VSnSe4 (P-3m1), ferromagnetic configuration
functional: rSCAN
remark: doubtful: it includes the strain energy of another functional's geometry
ΔHf: -0.55 eV/atom

In2GaAl3Sb6 (Cm)
functional: PBE
ΔHf: -0.13 eV/atom

MoSnS4 (Cmmm)
functional: r2SCAN
remark: doubtful: it includes the strain energy of another functional's geometry
ΔHf: -0.37 eV/atom

Pb2HfSnO6 (P4/mmm)
functional: PBE
remark: doubtful: it includes the strain energy of another functional's geometry
ΔHf: -2.01 eV/atom

Zr3C (P6_322)
functional: AM05
remark: doubtful: it includes the strain energy of another functional's geometry
ΔHf: -0.39 eV/atom

cubic perovskite LaAlO3
functional: MACE-MPA-0 (machine-learned potential)
ΔHf: -3.46 eV/atom
observed: LaAlO3 (perovskite, R-3c): formation enthalpy -3.7345 eV/atom (298 K)

14H-SiC
functional: PBE
remark: doubtful: it includes the strain energy of another functional's geometry
ΔHf: -0.27 eV/atom
observed: SiC (cubic, beta, F-43m): formation enthalpy -65.3 kJ/mol (298.15 K)

Na2SiO3 (Cmc21)
functional: PBE
remark: doubtful: it includes the strain energy of another functional's geometry
ΔHf: -2.32 eV/atom
observed: formation enthalpy -1528 kJ/mol (crystalline state)

WMo2ReS8 (Cm)
functional: optB88-vdW
remark: doubtful: it includes the strain energy of another functional's geometry
ΔHf: -0.95 eV/atom

TiPt4Te6Se4 (P3m1)
functional: LDA
remark: doubtful: it includes the strain energy of another functional's geometry
ΔHf: -0.41 eV/atom

CdSn2ZnO4 (Pmm2)
functional: r2SCAN
remark: doubtful: it includes the strain energy of another functional's geometry
ΔHf: -1.25 eV/atom

CsMnHfF7 (Cmcm)
functional: PBE+U
ΔHf: -3.65 eV/atom

Cr6PSb5 (R32)
functional: r2SCAN
remark: doubtful: it includes the strain energy of another functional's geometry
ΔHf: -0.08 eV/atom

CoFe (Pmm2)
functional: AM05
remark: doubtful: it includes the strain energy of another functional's geometry
ΔHf: 0.02 eV/atom

TaSnTe4, nanosheet
functional: PET-OMat-S (machine-learned potential)
ΔHf: -0.24 eV/atom

WPtSe4 (P2/m)
functional: LDA
remark: doubtful: it includes the strain energy of another functional's geometry
ΔHf: -0.21 eV/atom